Calculations on a Zn atom (neighbours O at 1.92, 2.03 and 2.18 Å; H at 1.67 Å; nearest metal Zn at 3.07 Å; 1.67 Å from the defect) at interstitial H (charge -1; as H on metal; nearest metals Zn at 1.7 Å, Zn at 1.7 Å, In at 2.6 Å, Ga at 3.3 Å and Zn at 3.3 Å) in glassy InGaZnO4 with HSE06 ΔSCF on r2SCAN geometries (remark: not checked against measurements; a learned potential made the glass; usually not the lowest form at this charge; without the cell's charged background, about 0.2 eV higher per unit of positive charge) yield a ΔEB(Zn 2p) with respect to the pristine-film Zn average of 0.07 eV.